crystal & system & method & remark & result \\
\hline
amorphous phase of In-Ga-Zn-O with 3:1:2 cation stoichiometry & O atom (bonded to 2 In and 1 Zn; 3.02 Å from the defect) at an O vacancy holding one H (charge +1; as H on metal; the missing O was bonded to 1 In, 1 Ga and 2 Zn; nearest metals Zn at 2.0 Å, Zn at 2.0 Å, In at 2.5 Å, Ga at 2.9 Å and Ga at 3.2 Å) & LAK on r2SCAN geometries & such values missed their lab check; a learned potential made the glass & C_Q(¹⁷O) 3.96 MHz \\
SiHSiH + H⁺ dissociation channel of isolated Si2H3⁺ & parent molecule: disilenyl radical & ωB97M-V//ωB97X-D3(BJ) & not checked against measurements & ΔE_diss(0 K) 8.16 eV \\